Simulation summary

Mo2Ru2CN (Pm) by r2SCAN+SOC -> volume 11.5 Å³ per atom
ZrAl3-type Pd3In, biaxially strained by -1% in the (100) plane by PET-MAD-S 1.6 (machine-learned potential) -> volume 15.9 Å³ per atom
Nb2PdC (R-3m) by DFT (r2SCAN) -> volume 14.4 Å³ per atom
InAl3AsPSb2 (Cm) by DFT (r2SCAN) -> volume 26.6 Å³ per atom
Mg2Zn2SeTe3 (P-4m2) by r2SCAN+rVV10 -> volume 29.1 Å³ per atom
SrYRu2Ge2 (P4mm) by DFT (r2SCAN) -> volume 21.8 Å³ per atom
BaLaAu2Sn2 (P-3m1) by DFT (r2SCAN) -> volume 28.9 Å³ per atom
AgLaYAl (F-43m) by LAK -> volume 27.6 Å³ per atom